## RbAgInF6 (#5)
r2SCAN meta-GGA results
hull distance: 61 meV per atom
E_coh per atom: 3.60 eV/atom
D_calc: 4.06 g cm⁻³

## BaAl2GeSi (#156)
r2SCAN meta-GGA results
electronic DOS at the Fermi energy: 0.092 per eV per atom

## Ca2AcNbO6 (#7)
r2SCAN meta-GGA results
oxygen 2p occupation number per atom: 5.0
barycentre of the filled part of the O 2p band referenced to the valence band edge Ev: -1.55 eV

## BaTi8O16 (#15)
HSE06 hybrid DFT results
computed E_gap: 1.29 eV

## NaAlTe2 (#140)
r2SCAN+rVV10 results
pressure derivative of the band gap: -29.1 meV/GPa
computed hydrostatic deformation potential of the gap (dE_g/dlnV): 0.76 eV
computed V(∂Eg^dir/∂V): 0.62 eV
B: 26.1 GPa

## wulfenite (PbMoO4) (I41/a)
r2SCAN meta-GGA results
bulk elastic modulus: 76 GPa
lab value: bulk modulus = 64 GPa (scheelite type, 298 K, K' fixed at 4)

## RbTlSiSeS2 (#12)
r2SCAN+rVV10 results
zz component of the Si electric-field-gradient tensor in its principal axis system: -2.52 ×10²¹ V/m²
asymmetry parameter η of the Si EFG tensor: 0.96
zz component of the Se electric-field-gradient tensor in its principal axis system: 23.8 ×10²¹ V/m²
asymmetry parameter η of the Se EFG tensor: 0.15

## Ag2MnTeO6 (#146)
r2SCAN+U shifted to the HSE06 gap results
refractive index in the long-wavelength limit: 2.32
ε∞: 5.38
n at 589 nm: 2.53
birefringence Δn at long wavelengths: 0.035
birefringence at a wavelength of 589 nm: 0.037
threshold energy for direct absorption of 1 per micrometer: 2.71 eV

## Ni3Mn(PO4)4 (#6)
r2SCAN+U results
⟨q_Bader⟩(Ni): 1.52 e
⟨q_Bader⟩(Mn): 2.07 e
⟨q_Bader⟩(P): 3.86 e
⟨q_Bader⟩(O): -1.38 e

## SrIn (#63)
r2SCAN meta-GGA results
⟨q_Bader⟩(Sr): 1.31 e
⟨q_Bader⟩(In): -1.31 e

## KCu2MnCl6 (#15)
r2SCAN+U+rVV10 results
computed E_gap: 0.00 eV

## Sc4Ni2PtAu (#166)
r2SCAN meta-GGA results
interband contribution to ε2 at 0.5 eV: 93
interband contribution to ε2 at 0.75 eV: 25
interband contribution to ε2 at 1 eV: 16
interband contribution to ε2 at 1.25 eV: 9.1
interband contribution to ε2 at 1.5 eV: 6.9
interband contribution to ε2 at 2 eV: 7.3

## NbVF6 (#225)
r2SCAN+U results
⟨q_Bader⟩(Nb): 2.71 e
⟨q_Bader⟩(V): 1.74 e
⟨q_Bader⟩(F): -0.74 e

## Zr2MnGe2 (#127)
r2SCAN meta-GGA results
unscreened plasma frequency: 2.69 eV
rms Fermi velocity ⟨v_F²⟩^(1/2): 2.89 ×10⁵ m/s
ρ·λ: 21.6 ×10⁻¹⁶ Ω m²
smallest principal plasma frequency: 2.45 eV
maximum plasma energy ħω_p: 2.80 eV
ρλ along the most favorable axis: 19.7 ×10⁻¹⁶ Ω m²

## Mg2RhIn (#119)
r2SCAN meta-GGA results
unscreened plasma frequency: 5.04 eV
rms Fermi velocity ⟨v_F²⟩^(1/2): 7.20 ×10⁵ m/s
ρ·λ: 14.2 ×10⁻¹⁶ Ω m²
smallest principal plasma frequency: 4.13 eV
maximum plasma energy ħω_p: 5.44 eV
ρλ along the most favorable axis: 12.8 ×10⁻¹⁶ Ω m²

## Pt2TeSe (R3m)
HSE06 hybrid DFT results
computed band gap including spin-orbit coupling: 0.00 eV

## MoGa12Al6 (#148)
r2SCAN meta-GGA results
wavelength at the reflectance minimum: 530 nm
dip reflectance: 69 %

## K6Na2MnW6O24·12H2O (#166)
r2SCAN+U results
minimum O–H interatomic distance: 0.97 Å
minimum W–O interatomic distance: 1.76 Å
minimum Mn–O interatomic distance: 1.93 Å
minimum Na–O interatomic distance: 2.35 Å
minimum K–O interatomic distance: 2.82 Å

## Ca3AuSn3Bi2 (#189)
r2SCAN+rVV10 results
zz component of the Ca electric-field-gradient tensor in its principal axis system: -0.26 ×10²¹ V/m²
asymmetry parameter η of the Ca EFG tensor: 0.64
modulus of the calcium nuclear quadrupole coupling e²Qq/h: 0.258 MHz
highest NQR transition frequency for Ca: 0.053 MHz
zz component of the Sn electric-field-gradient tensor in its principal axis system: 9.73 ×10²¹ V/m²
asymmetry parameter η of the Sn EFG tensor: 0.86

## Cs2BeZrSe4 (#70)
r2SCAN+rVV10 results
⟨q_Bader⟩(Cs): 0.81 e
⟨q_Bader⟩(Be): 1.61 e
⟨q_Bader⟩(Zr): 1.88 e
⟨q_Bader⟩(Se): -1.28 e

## Y5ZrAs6 (C2/m)
r2SCAN meta-GGA results
average volume per atom: 23.8 Å³/atom

## Cs2U3O8(TeO3)2 (#2)
r2SCAN meta-GGA results
C44: 19.6 GPa
C55: 24.5 GPa
C66: 16.1 GPa
C14: 9.5 GPa
C15: 7.3 GPa
C16: -0.9 GPa

## MgMn5Ti(PO4)6 (P1)
r2SCAN+U results
effective mass of electrons at an angle of 3° to [1−10]: 5.6 m_e
effective mass of electrons at an angle of 8° to [111]: 23 m_e

## Sc4ZrRh (#12)
r2SCAN meta-GGA results
unscreened plasma frequency: 2.81 eV
rms Fermi velocity ⟨v_F²⟩^(1/2): 2.80 ×10⁵ m/s
ρ·λ: 18.6 ×10⁻¹⁶ Ω m²
smallest principal plasma frequency: 2.22 eV
maximum plasma energy ħω_p: 3.51 eV
ρλ along the most favorable axis: 12.5 ×10⁻¹⁶ Ω m²